Task: estimate the ωB97M-V/SMD//B3LYP-D4 result for the aqueous cleavage of the Si-O bond of Si(OH)2F-OH by HF2⁻ with NH4⁺ (microsolvated by 3 additional H2O, c(preassociated etchant) = 1 mol/L, associative path) (remark: this method missed its lab check).
Answer: electronic energy of the product complex relative to the separated reactants -86.3 kJ/mol

Task: estimate the RPBE on rescaled rev-vdW-DF2 geometries result for one W atom filling a single Si vacancy 0.7 Å beneath the Si/Ti-terminated (210) facet of TiSi (in the b < c < a setting) (remark: the same calculation in rev-vdW-DF2 missed its lab check on pure metals).
Answer: substitution energy (W taken from solid W, Si returned to solid Si) 2.99 eV and segregation energy (from the like site 5.0 Å deep, negative if this site is favored) -0.12 eV

Task: estimate the r2SCAN+rVV10 result for the ligand transfer F* + CH3COOH → CH3COO* + HF, which hands CH3COO to a top Si atom (originally bonded to 3 O and 1 F) on α-cristobalite SiO2(101) with 4.9 F per nm² (1.63 nm² cell).
Answer: O-Si distance at the transition state (a bond that the reaction forms) 1.69 Å, H-F distance at the transition state (a bond that the reaction forms) 1.04 Å, H-O distance at the transition state (a bond that the reaction breaks) 1.31 Å, F-Si distance at the transition state (a bond that the reaction breaks) 2.17 Å and lower bound on the transition state's imaginary frequency 132 cm-1

Task: estimate the HSE result for Ce on Ga's site in alpha-Ga2O3 in R-3c (remark: a charge may not be stable; the carriers may be the host's own; a further charge may be stable; not checked against measurements).
Answer: highest stable charge 2 e

Q: What does LAK on r2SCAN geometries give for InAlP2 (P-4m2) with Be on 3.12% of the Al sites (3.4×10²⁰ cm⁻³) (ordered alloy, periodic array of neutral dopants, at the undoped r2SCAN lattice, no spin-orbit coupling) (remark: the same calculation in HSE06 missed its lab check)?
A: The computed change in the band gap (undoped host with as many holes in jellium) is 0.012 eV, the optical effective mass (undoped host with as many holes in jellium) is 0.637 m_e and the unscreened plasma energy (undoped host with as many holes in jellium) is 0.858 eV.

Task: estimate the rev-vdW-DF2 result for the elementary step SiH2N(CH3)2* → N(CH3)2* + SiH2* on CoSi2(110) with mixed Co/Si termination (remark: the saddle has no imaginary mode on a rigid slab; the barrier may be too low, as DFT didn't follow the whole path).
Answer: N-Si distance in the transition state (breaking bond) 3.12 Å, net Bader charge on the adsorbate in the transition state -0.49 e and zero-point correction to the forward barrier -0.08 eV

Task: estimate the DD-PBE0 on HSE06 geometries result for a complex of an interstitial Li atom and Zn-site Cu in zinc(II) oxide (ZnO) (charge +1, spin 1/2, about C1 symmetry, nucleus: Zn with 4 O at 1.90 to 2.03 Å and 1 Li at 2.42 Å, 3.49 Å from the atom with the most spin).
Answer: quadrupole coupling eQVzz/h of ⁶⁷Zn -18.3 MHz and net spin on the atom (in its Voronoi cell) 0.000 electrons

Q: What does r²SCAN give for an O atom (bonded to 3 In; 2.74 Å from the defect) at an O vacancy holding two H (charge +2; as one H on metal and a hydroxyl; the missing O was bonded to 2 In and 1 Ga; nearest metals Ga at 1.8 Å, In at 2.0 Å, In at 2.3 Å, In at 3.2 Å and In at 3.5 Å) in amorphous InGaZnO_x (In/Ga/Zn molar ratio 10/1/1) (remark: not checked against measurements; a learned potential made the glass; without the cell's charged background, about 0.2 eV higher per unit of positive charge; with the core hole its sign may differ)?
A: The initial-state O 1s binding-energy shift (relative to its element's mean in the defect-free film) is -0.05 eV and the initial-state O 1s binding-energy shift (relative to the same atom without the defect) is 0.12 eV.

Task: estimate the rev-vdW-DF2 result for the reaction Ru(cymene)(chd)* → Ru(chd)* + cymene* on Ru(10-15) (chd: 1,3-cyclohexadiene, cymene: p-cymene) (remark: this method missed its lab check; an adsorbate's ring lies on the surface, and has nearly left its metal; the barrier may be too low, as DFT didn't follow the whole path).
Answer: activation barrier from the adsorbed reactant 0.66 eV

Task: estimate the ωB97M-V//r2SCAN+rVV10 result for the etch reaction NiF2(s) + 2 HNMe2(g) → Ni(NMe2)2(g) + 2 HF(g) of NiF2(s) in P42/mnm (remark: only r2SCAN+rVV10 has a lab check's verdict; its electronic state is in doubt).
Answer: overall reaction energy per atom removed 4.55 eV

Task: estimate the r2SCAN molecular dynamics result for one impact of a neutral 25 eV Kr atom on GaN(0001) with an Cl to top-Ga ratio of 3:4 (θ = 0° from the surface normal, impact parameter b = 1.42 Å (Cl, height 1.8 Å) and 0.16 Å (Ga, depth 0.1 Å), T_slab = 0 K, depth = 0 at the topmost host atom, negative above) (remark: one trajectory, not a mean).
Answer: kinetic energy of the slab (at 66.5 fs) 10.36 eV, kinetic energy of the slab (at 145.1 fs) 8.84 eV, kinetic energy of the slab (at 209.7 fs) 9.51 eV, kinetic energy of the slab (at 285.5 fs) 8.53 eV, kinetic energy of the slab (at 330.4 fs) 7.57 eV and kinetic energy of the slab (at 372.5 fs) 7.09 eV

Task: estimate the rev-vdW-DF2 result for an adlayer of atomic H on Rh(100) (1.16 nm² cell).
Answer: mean formation energy per adsorbate (16.3 per nm², against H2(g)) -0.47 eV, mean formation energy per adsorbate (21.5 per nm², against H2(g)) -0.43 eV and mean formation energy per adsorbate (23.2 per nm², against H2(g)) -0.41 eV

Q: What does r2SCAN ΔSCF give for a complex of Hf-site Y and O-site F in hafnium zirconate (HfZrO4) in Pc, #7 (polar orthorhombic phase, Hf and Zr in alternate (001) planes, charge -2, on the O site with 2 Zr at 2.04 to 2.16 Å and 1 Hf at 2.13 Å, atom: Y with 7 O at 2.15 to 2.56 Å and 1 F at 2.35 Å, part of the defect) (remark: such values missed their lab check, which had only other elements; less sure, as charge may have moved towards the hole)?
A: The core-level Y 3d binding-energy shift (relative to Y on Hf's site at charge -1) is 0.02 eV and the final-state (screening) part of the Y 3d shift (relative to Y on Hf's site at charge -1) is -0.14 eV.

Task: estimate the r²SCAN result for Ga-site Rh in gallium(III) arsenide (GaAs) (charge +2, atom: Rh with 4 As at 2.37 to 2.38 Å, part of the defect).
Answer: Bader charge of Rh (ground state) -0.11 e

Task: estimate the GGA-PBEsol result for Mn-for-Al substitution at the Σ7 (321)[-111] STGB of CsCl-type RuAl (one segregated atom for every 1.00 nm² of boundary) (remark: not checked against measurements).
Answer: segregation energy from a substitutional site in bulk RuAl (negative if bound) (most stable site) 0.00 eV

Q: What does RPBE on r2SCAN geometries give for vacancy-mediated migration of Bi in TaTiN2 in I41/amd, #141 (alloy with ordered site occupancy, diffusing atom at a N lattice site, forming a pair with a missing N atom) (remark: not checked against measurements; activation energies built on it missed their lab check)?
A: The migration barrier (along [010]) is 2.49 eV, the upper bound on the migration barrier (in all three dimensions) is 2.60 eV and the top of the highest hop in which the guest moves (above the lowest guest-vacancy pair) is 1.38 eV.

Q: What does r²SCAN give for a Ga atom (bonded to 4 O; 3.68 Å from the defect) at an O vacancy with one H 2.4 Å away (charge -1; as H on metal; the missing O was bonded to 2 In, 1 Ga and 1 Zn; the metals nearest to the vacant site are In at 1.7 Å, Ga at 1.9 Å, Zn at 2.3 Å, In at 2.6 Å and Zn at 3.4 Å) in amorphous InGaZnO_x (In/Ga/Zn molar ratio 1/3/6) (remark: such values missed their lab check; a learned potential made the glass; it may ionize in a larger cell; metals trap two of the electrons, and in HSE06 such forms are almost never as stable as charge +1)?
A: The quadrupole coupling C_Q of ⁷¹Ga is -14.2 MHz and the field-gradient asymmetry η is 0.77.

Task: estimate the LDA on r2SCAN+rVV10 geometries result for a shorted metal-ferroelectric-metal structure of Pca2_1 Hf0.5Zr0.5O2(001) with Ta-terminated TaC(111) as top and bottom electrodes (abrupt monodomain MFM stack, ordered alloy of 8 cation layers, rs-TaC strained to the ferroelectric's lattice, P with respect to cubic fluorite) (remark: the same calculation in r2SCAN+rVV10 missed its lab check; includes any change in the interface's bonding).
Answer: change in the electron barrier on polarization switching (pointing away from the electrode minus toward it) -0.71 eV

Q: What does RPBE//rev-vdW-DF2 give for the loss of one Cl atom from adsorbed MoCl4 to the Mo(321) surface, leaving MoCl3* and Cl*, at a CH3 precoverage of 7.2 per nm² (lateral cell area: 1.11 nm²) (remark: the saddle has no imaginary mode on a rigid slab; the layer rearranges into a higher form than its reference, and a lower one may exist; the search may have missed a lower arrangement of the layer)?
A: The energy of the transition state relative to the gas-phase reactant is 0.21 eV and the energy of the transition state less that on the clean surface, both relative to the gas is 3.94 eV.

Task: estimate the PBEsol on HSE06 geometries result for a complex of Hf-site Ti and Hf-site Lu in m-hafnium dioxide (charge +2, spin 3/2, about C1 symmetry, nucleus: Lu with 7 O at 2.14 to 2.29 Å, part of the defect, 3.89 Å from the atom with the most spin).
Answer: net spin on the atom (in its Voronoi cell) 0.017 electrons

Q: What does HSE give for a complex of Mg-site Ti and O-site N in magnesia (MgO) (charge +2, spin 1/2, about C2v symmetry, nucleus: O with 1 Ti at 1.98 Å and 5 Mg at 2.14 to 2.28 Å, 2.81 Å from the atom with the most spin, mean of 4 alike)?
A: The isotropic ¹⁷O hyperfine coupling a is -2.73 MHz, the axial ¹⁷O hyperfine coupling b (A∥ = a + 2b) is -3.66 MHz, the quadrupole coupling eQVzz/h of ¹⁷O is -0.85 MHz, the field-gradient asymmetry η is 0.31, the net spin on the atom (in its Voronoi cell) is 0.019 electrons and the net p spin on the atom (in its PAW sphere) is 0.017 electrons.

Q: What does r2SCAN+rVV10 give for a free-standing ZrO2 slab (parent phase: polar orthorhombic Pca21, orientation: (100), cation layers: 6) (clean 1×2 slab, polar direction c, 1 V_O and 2 substitutional Lu on Zr sites per 51 Å² cell, dopants in cation layer 1 (surface)) (remark: not checked against measurements; the doped film is only metastable)?
A: The mean change on doping in the bond vectors of cation layer 1 (counted from the face near the dopants) is 0.49 Å, the mean change on doping in the bond vectors of cation layer 2 (counted from the face near the dopants) is 0.13 Å, the mean change on doping in the bond vectors of cation layer 3 (counted from the face near the dopants) is 0.04 Å, the mean change on doping in the bond vectors of cation layer 4 (counted from the face near the dopants) is 0.02 Å, the mean change on doping in the bond vectors of cation layer 5 (counted from the face near the dopants) is 0.01 Å and the mean change on doping in the bond vectors of cation layer 6 (counted from the face near the dopants) is 0.01 Å.

Task: estimate the HSE06 on r2SCAN+rVV10 geometries result for Sc-doped orthorhombic Pbcn HfO2 with 6.25% of cation sites doped and charge-compensating O vacancies on 1.56% of O sites (epitaxial constraint: polar phase (111), biaxial strain +3%, orientation of lowest energy for this phase, 1 SQS, Hf30Sc2O63) (remark: not checked against measurements).
Answer: computed band gap (counting any defect levels) 5.44 eV

Q: What does r²SCAN give for an In atom (with a share of the trapped electrons; neighbours O at 2.21, 2.25, 2.25 and 2.35 Å; nearest metal In at 2.86 Å; 1.75 Å from the defect) at an O vacancy (charge 0; the missing O was bonded to 2 In and 1 Zn; nearest metals In at 1.8 Å, Zn at 2.0 Å, In at 2.1 Å, In at 3.5 Å and Ga at 3.5 Å) in amorphous InGaZnO_x (In/Ga/Zn molar ratio 4/2/3) (remark: a learned potential made the glass)?
A: The gain of s electrons in the atom's sphere (relative to the same atom without the defect) is 0.16.

Q: What does r²SCAN give for N on P's site next to O on P's site in zinc-blende GaP in F-43m (charge +1, Cs symmetry, local vibrational mode: the 4th highest of 6, shared by the defect's N and O) (remark: may lie within the host's longitudinal optical band)?
A: The isotope shift of the harmonic wavenumber (¹⁵N in place of ¹⁴N at the defect's N) is -5.0 cm-1 and the isotope shift of the harmonic wavenumber (¹⁸O in place of ¹⁶O at the defect's O) is -17.0 cm-1.

Task: estimate the HSE result for Ni on Bi's site in rhombohedral Bi2Te3 in R-3m.
Answer: distance from the Ni atom to its nearest neighbour, Te (charge -1) 2.75 Å, displacement of the Ni atom from the lattice site (charge -1) 0.19 Å, distance from the Ni atom to its nearest neighbour, Te (charge -2) 2.56 Å and displacement of the Ni atom from the lattice site (charge -2) 1.03 Å

Q: What does ωB97X-D3(BJ) give for the transition state for the oxidative addition reaction Co(CH2CHCH2)(CO)2 + CH4 → CoH(CH2CHCH2)(CH3)(CO)2 in the gas phase (reaction path with spin multiplicity 1)?
A: The magnitude of the imaginary frequency is 652 cm-1 and the total Hirshfeld charge on the first reactant's atoms is 0.06 e.

Task: estimate the r2SCAN+rVV10 result for the SnS-type GeSe monolayer (at -1% biaxial strain, in a form that is relaxed from a start with the two planes slid opposite ways, and the metals close together between the chalcogens, on the polar form's lattice) (remark: not checked against measurements; the gap closes away from the polar form, so it's sensitive to the k-mesh).
Answer: energy relative to the polar form -79.74 meV per 4-atom cell

Task: estimate the r2SCAN with HSE06 band edges result for Al-site vanadium in rhombohedral aluminum trifluoride (remark: this method missed its lab check on levels).
Answer: zero phonon line (electron capture at charge +1) 6.70 eV, relaxation energy (electron capture at charge +1) 1.49 eV, mean phonon energy (electron capture at charge +1) 86 meV, lower bound on the Huang Rhys factor (electron capture at charge +1) 17.4, classical barrier to nonradiative capture (electron capture at charge +1) 4.57 eV and emission width at 300 K (electron capture at charge +1) 0.87 eV

Task: estimate the HSE result for an O vacancy with added 2 H near the interface of amorphous La2O3 on amorphous SiO2 (6.0 Å into the amorphous SiO2 from interface 1) (remark: one site in one model; not checked against measurements).
Answer: passivation reaction energy (negative if exothermic) exchanging atoms with H2 molecules (Fermi level at mid-gap of amorphous La2O3) -1.13 eV

Q: What does r²SCAN give for interstitially incorporated Zn in amorphous Na2Si2O5 (charge: +2, configurational average over supercells) (remark: a learned potential made the glass)?
A: The Bader charge of Zn (at the start of migration) is 1.33 e, the net spin moment (at the start of migration) is 0.0 μB, the distance from Zn to its nearest atom (at the start of migration) is 1.88 Å and the strain energy of the glass (at the start of migration) is 3.50 eV.

Q: What does LDA on r2SCAN+rVV10 geometries give for a free-standing (210) film of 4 cation layers cut from brookite (Pbca) TiO2 (indexed on a 9.2 × 5.4 × 5.1 Å cell, with 4 H2O taken up on each face per 73 Å² cell) (remark: not checked against measurements; sensitive to the arrangement of H)?
A: The magnitude of the difference between its faces' vacuum levels is 0.39 eV.